DFT results

* bare copper(111), reaction [C2H3O2]* + MoCl5 → Cl* + [C2H3O2]MoCl4* at a full inhibitor layer of acetic acid (bound by AcOH → C2H3O2* + ½ H2; 6.7 per nm²), less one molecule per cell,, 1.48 nm² supercell: r²SCAN+rVV10 (remark: not checked against measurements; from a constrained structure, not a true saddle; the top may be a constrained point on the way into the layer) ETS relative to the separated reactants -1.36 eV
* Ti3Al (No. 194), Al randomly substituted for Ti, 8% of Ti sites, equivalent to 6.2 per 100 total lattice sites: PBEsol root mean square deviation (RMSD) of atomic positions from the lattice sites 0.05 angstrom, largest principal strain against the perfect crystal at equal volume (in any cell, uncertain by up to 2 points) 0.7 %
* I transfer from adsorbed cyclo[CH(SiI)CHCHCHCH] to the Si-terminated PtSi(011) surface (indexed with b < a < c) to form adsorbed cyclo[CH(Si)CHCHCHCH]: rev-vdW-DF2 (remark: not checked against measurements) reaction energy with each species adsorbed separately -0.21 eV
* LaMg2Ni (Cmcm), r2SCAN structure, axes a < c < b: r²SCAN with spin–orbit coupling + Boltzmann transport with a constant mean free path (remark: not checked against measurements) orbital MR (B ⊥ I, Bλ = 100 T nm, three-axis average) 3.4 %, orbital MR (B ⊥ I, Bλ = 1000 T nm, three-axis average) 95 %, orbital Δρ∥/ρ0 averaged over three axes at Bℓ = 100 T·nm 1.6 %, orbital Δρ∥/ρ0 averaged over three axes at Bℓ = 1000 T·nm 30 %
* the gas-phase dissociation Ti(CF3)(OMe)3⁻ → Ti(CF3)(OMe)2⁻ (rearranged) + OCH3: ωB97M-V//ωB97X-D3(BJ) (remark: not checked against measurements; spin-contaminated) dissociation energy D_0 2.74 eV
* gas-phase dissociative ionization e⁻ + Ir(hfac)(C2H4) → Ir(hfac)⁺ + C2H4 + 2 e⁻, hfac: hexafluoroacetylacetonato: PBE0-D3(BJ)//ωB97X-D3(BJ) (remark: not checked against measurements) thermodynamic threshold (T = 0 K) 10.46 eV
* HfO2 (polar orthorhombic, Pca2_1) co-doped with Y on 3.12% and Gd on 3.12% of cation sites, with charge-compensating vacancies on 1.56% of the O sublattice, zero pressure, one Hf30YGdO63 SQS: r²SCAN+rVV10 mean BEC of Y 3.99 e, mean BEC of Hf 5.17 e, mean BEC of Gd 4.00 e, mean BEC of O -2.59 e
* Rh(C2H5)F adsorbed on Al/Rh-terminated RhAl(110): RPBE//rev-vdW-DF2 (remark: the same calculation in rev-vdW-DF2 missed its lab check) reaction energy to form it from solid rhodium and gaseous CH4, HF and H2 2.02 eV
* isolated neutral Mn–Sn diatomic system, collision: head-on, energy: CM frame, electronic state: lowest found: scalar-relativistic MP2 (remark: not checked against measurements; less sure, as one determinant describes the pair poorly) minimum internuclear distance at a collision energy of 100 eV 1.116 angstrom, minimum internuclear distance at a collision energy of 300 eV 0.852 angstrom
* SiH3Cl* → SiH2Cl* + H* on the Si-terminated tetragonal MoSi2(112) surface: optB88-vdW//rev-vdW-DF2 (remark: not checked against measurements) reaction energy with each species adsorbed separately -1.08 eV
* CuAl2 (I4/mcm), C-H pair (interstitial C and interstitial H), θ phase structure, 96-site supercell, 2.95 Å apart, sharing no host neighbours, C beside 4 Al, H beside 2 Al: PBEsol on rescaled r²SCAN geometries (remark: not checked against measurements) binding energy Eb (positive values indicate an attractive interaction) 0.123 eV
* bare Si(100) slab with p(2×2) dimer buckling, N atom (bonded to 2 C and Hf) of intact adsorbed HfCp(NMe2)3, adsorbate coverage of 0.85 per nm²: r²SCAN ΔSCF on r²SCAN+rVV10 geometries (remark: not checked against measurements; partly dissociated, with a bond stretched by over 18%) XPS N 1s chemical shift referenced to N bonded to 2 C and one Hf in gaseous tris(dimethylamido)cyclopentadienylhafnium 0.34 eV, N 1s core-electron binding-energy shift excluding final-state screening, relative to N coordinated by 2 C and Hf in gas-phase HfCp(NMe₂)₃ 1.99 eV, final-state contribution to the N 1s core-level shift relative to N bonded to 2 C and Hf in gas-phase HfCp(NMe2)3 -1.65 eV
* hydroxylated monoclinic ZrO2(-111), with 4.5 bridging OH per nm², carrying the product of O-H* + Ru(EtCp)2 → O-Ru(EtCp)* + EtCpH, reaction Ru(EtCp)* + H2 → RuH(EtCp)* + H* (with that H on an atom that held the fragment), 10 Pa gas pressure, 1.33 nm² cell: transition-state theory on r²SCAN+rVV10 (remark: not checked against measurements; the precursor's own reaction is doubtful) log10 of the frequency factor for reaction of the adsorbed molecule in s⁻¹ at 250 °C 12.9, common logarithm of the forward reaction rate coefficient (per second, from the adsorbed state) at 250 °C 8.2
* amorphous InGaZnO_x (In/Ga/Zn molar ratio 2/1/1), O atom (bonded to 2 In and 1 Ga; 3.40 Å from the defect) at an O vacancy holding one H (charge +1; as H on metal; the missing O was bonded to 2 In and 1 Ga; nearest metals In at 2.1 Å, In at 2.1 Å, Ga at 2.8 Å, Zn at 3.7 Å and Ga at 3.9 Å): HSE06 on r²SCAN geometries (remark: such values missed their lab check; a learned potential made the glass; includes a lasting rearrangement of the glass) ¹⁷O quadrupole coupling C_Q (eQV_zz/h) 5.10 MHz
* cubic rocksalt (B1) Zn0.67Mg0.33O doped with gallium on 12.5% of the cation sites, charge-balanced by vacancies on 6.25% of the cation sites, zero pressure, one Zn23Mg16Ga6O48 SQS: r²SCAN+rVV10 (remark: not checked against measurements) a lattice parameter 4.217 angstrom
* clean RuAl(110), F atom (bonded to Mo) of intact adsorbed MoF6, adsorbate coverage of 1.00 per nm²: RPBE ΔSCF on r²SCAN+rVV10 geometries (remark: its lab check passed, but had no case like this; partly dissociated, with a bond stretched by over 18%; at best metastable, as a reacted form is lower) binding energy Eb of the fluorine 1s level with respect to the Fermi energy after calibration to one experimental line 683.14 eV
* an isolated pair of neutral Na and Sn atoms, lowest electronic state found, relative to the separate atoms: scalar-relativistic r²SCAN (remark: not checked against measurements) interaction potential at an internuclear distance of 0.25 Å 6106.8 eV, interaction potential at an internuclear distance of 0.3 Å 4034.1 eV, interaction potential at an internuclear distance of 0.35 Å 2815.0 eV, interaction potential at an internuclear distance of 0.4 Å 2012.6 eV, interaction potential at an internuclear distance of 0.45 Å 1452.0 eV, interaction potential at an internuclear distance of 0.5 Å 1065.1 eV
* Nb (No. 229), Sn_Nb at the unstable stacking fault along the 1/2[1-11] slip path on (110): r2SCAN QTAIM charge of Sn in the site adjacent to the fault plane -0.91 e, dNN(Sn), site closest to fault plane 2.882 angstrom, QTAIM charge of Sn at a site remote from the fault -0.92 e, distance between Sn and its closest neighboring atom, far from the fault 2.941 angstrom, relaxation volume at a bulk-like site far from the fault plane 2.9 Å³
* BH2 on Rh(111) with 6.0 preadsorbed Cl atoms per nm², surface cell area 1.01 nm²: r²SCAN+rVV10//rev-vdW-DF2 (remark: the same calculation in rev-vdW-DF2 missed its lab check on clean surfaces; the slab's lower magnetic state isn't used) formation energy referenced to gas-phase BH3 and H2 -2.21 eV, adsorption energy penalty vs. the clean surface (positive = weaker binding) 0.32 eV
* atomic B adsorbed on Si-terminated MnP-type RhSi(011) (axes b < a < c): RPBE//rev-vdW-DF2 (remark: the same calculation in rev-vdW-DF2 missed its lab check) formation energy referenced to gas-phase BH3 and H2 0.29 eV
* gaseous Hf(NCO)2⁻, doublet, anion of: bis(isocyanato)hafnium: ωB97X-D3(BJ) distance from the hafnium centre to a ligand nitrogen atom 2.132 angstrom, N-Hf-N bond angle 180 °
* the aqueous cleavage of the Ta-O bond of TaO(OH)2-OTaO(OH)2 (a cluster model of Ta2O5) by NH2OH (by its O), 3 further explicit waters, etchant at 1 mol/L, a path on which the metal first binds the new group: r²SCAN-D4/SMD//B3LYP-D4 (remark: this method missed its lab check; the change with temperature is unreliable; the metal has fewer neighbors than in many solids, so may react far more easily than its film; the metal may hold too few waters; ωB97M-V's barriers on metals are below measured ones; forms with a further bridge, which can be much lower, were left out) decadic logarithm of the Eyring–Polanyi rate per bond in s⁻¹ at 80 °C with etchant at 1 mol dm⁻³ 5.1
* an isolated pair of neutral Ga and Hf atoms, lowest electronic state found, relative to the separate atoms: scalar-relativistic LDA (remark: not checked against measurements) interaction potential at an internuclear distance of 0.35 Å 7822.6 eV, interaction potential at an internuclear distance of 0.4 Å 5267.8 eV, interaction potential at an internuclear distance of 0.45 Å 3679.3 eV, interaction potential at an internuclear distance of 0.5 Å 2639.7 eV, interaction potential at an internuclear distance of 0.6 Å 1409.7 eV, interaction potential at an internuclear distance of 0.7 Å 767.4 eV
* the aqueous cleavage of the Si-Br bond of SiH3-Br by F⁻, 3 further explicit waters, etchant at 1 mol/L, associative path: ωB97M-V/SMD//B3LYP-D4 (remark: this method missed its lab check) ΔG of the reactant complex vs. separated reactants (25 °C) 30.7 kJ mol⁻¹, Gibbs free energy of the intermediate (adduct) relative to the separated reactants at 25 °C -38.4 kJ mol⁻¹, ΔGPC relative to isolated reactants (T = 25 °C) -56.2 kJ mol⁻¹
* gas-phase reaction Ni(CO)3(CNMe) → Ni(CO)3 + CNMe, CNMe: methyl isocyanide: a collision-limit estimate on ωB97M(2)//PBE0-D3(BJ) (remark: not checked against measurements) log10(k∞,max/s⁻¹) at 200 °C -2.1, log10(k∞,max/s⁻¹) at 300 °C 1.3, log10(k∞,max/s⁻¹) at 400 °C 3.7
* O vacancy close to the interface between SiO2 and 4H-SiC(11-20), at a depth of 2.0 Å in amorphous SiO2 from interface 1, 2-fold coordinated by Si: HISS (remark: one site in one model; shallow levels aren't counted; the defect moves or rebonds away from this site; a nearby site is lower; a lower state of another sort isn't counted) trap charge state in equilibrium with EF at Ev of 4H-SiC 2 e, q at EF = E_CBM (4H-SiC) -2 e
* pristine anatase TiO2(101), reaction MoO2Cl* → MoO2* + Cl* (further dissociation; following MoO2Cl2 → MoO2Cl* + Cl*; the grafted Mo is bonded to two O of the surface), 1.16 nm² surface cell: RPBE//r²SCAN+rVV10 (remark: not checked against measurements) Ea 1.34 eV, Ea,rev 1.02 eV
* NiSi (No. 62), (201) face, outer planes as cut: Ni/Si/Ni/Si at depths of 0.0/0.1/0.3/0.6 Å, axes: 5.2 × 3.4 × 5.6 Å: optB88-vdW//rev-vdW-DF2 (remark: not checked against measurements) surface energy 2.06 J m⁻²
* Cl solute at the Ir(111)∥BLG coincidence-lattice interface, 1 solute per 0.83 nm², 13:16 surface-cell coincidence, twist 13.9°, graphene strain -0.5% and -0.5%: r²SCAN+rVV10 (remark: not checked against measurements; an idealized interface, with no sites tried inside the graphene) free-surface segregation energy from a substitutional site in bulk Ir (negative if bound) (solute on the graphene fracture surface) -3.88 eV
* Mo thermal ALD on Mo(110) with MoBr4 as the precursor and Si2H6 as the co-reactant, doses: 10 Pa for 2 s then 100 Pa for 10 s, with 5 s purges: a mean-field microkinetic model on r²SCAN+rVV10//rev-vdW-DF2 (worse than guessing on published processes) (remark: this model missed its lab check; near this end, the outcome rests on a by-product's vapour pressure, which is very unsure) highest temperature of the ALD window, scanned from 50 to 400 °C 400 °C
* PtAl2 (No. 225), (311) face, outer planes as cut: Pt/Al/Al/Pt at depths of 0.0/0.4/1.3/1.8 Å: r²SCAN+rVV10//rev-vdW-DF2 (remark: not checked against measurements) surface energy (at mid-range chemical potentials) 2.15 J m⁻²
* gas-phase reaction e + TaCl2Br → TaClBr + Cl⁺ + 2e: ωB97M-V//ωB97X-D3(BJ) (remark: not checked against measurements; a ground state's spin is unsure) thermodynamic threshold (T = 0 K) 17.78 eV